DFT results

crystal & symmetry & system & method & result \\
\hline
Mg3ZnTe4 & Cmmm & +3% uniaxial strain along [001], other dimensions held & mBJ & theoretical minimum vertical band gap 0.851 eV \\
ordered Sn0.25Si0.25Ge0.5 & Pmm2 & -3% biaxial strain in the (010) plane & r²SCAN & maximum first-shell bond length around tin 2.566 Å; strain along the (010) plane normal 1.847 % \\